At the DFT (LDA) level, Y2Sc2InN5 [I4/mmm] (remark: doubtful: it includes the strain energy of another functional's geometry) shows an energy of formation of -1.71 eV per atom.
According to PW91, copper thiogallate (CuGaS2) [Pmn2_1] (remark: doubtful: it includes the strain energy of another functional's geometry) has an energy of formation of -0.52 eV per atom.